LiSrAs (space group P63/mmc, #194) by PBEsol+D3(BJ) => calculated VBM–CBM gap 0.91 eV